Task: estimate the PET-MAD-S 1.6 (machine-learned potential) result for the hexagonal NaNbSeS (112̄0) surface in No. 187 (3.4-Å-thick slab).
Answer: γ_surf 0.97 J/m²

Q: What does r2SCAN give for the rhombohedral ordered Mg₀.₅Zn₀.₅S₀.₅Se₀.₅ (112̄0) surface in No. 160 (8.1-Å-thick slab)?
A: The γ_surf is 0.45 J/m².